First-principles data

t-HfO$_2$ (001) slab in vacuum (P42/nmc, 6 cation layers), each surface loses 2 O per 25 Å² cell and gains 2 F per O lost, hkl referred to a 3.6 × 3.6 × 5.2 Å cell | LDA on r2SCAN+rVV10 geometries (remark: not checked against measurements; it may have no barrier to the lower form; only metastable) | specific surface energy (mean of both faces, relative to the crystal and free HF and H2O at 0 K) -1.0 J/m2 | E$_{form}$ referenced to monoclinic P21/c bulk and free molecular HF and H$_2$O at 0 K -148.9 meV per cation | substitution energy per O replaced with 2 F, relative to the clean slab, with HF as reactant and H$_2$O as by-product (negative if exothermic) -2.177 eV | magnitude of the vacuum-level step across the film 0.00 eV
a free-standing (001) film of 6 cation layers cut from monoclinic (P21/c) ZrO2, with 2 H2O taken up on each face per 27 Å² cell | LDA on r2SCAN+rVV10 geometries (remark: the same calculation in r2SCAN+rVV10 missed its lab check) | specific surface energy (mean of both faces, relative to the crystal and free H2O at 0 K) -0.4 J/m2 | average adsorption energy E$_{ads}$ per H$_2$O molecule, referenced to the clean slab (negative if favourable) -1.866 eV